Calculated properties

According to r²SCAN, Co solute at the Σ9 (111)/(-1-15)[1-10] asymmetric tilt GB in fcc Cu (one solute atom per 1.00 nm²) (remark: this method missed its lab check) has a segregation energy from a substitutional site in bulk Cu (negative if bound) (most stable site) of -0.01 eV.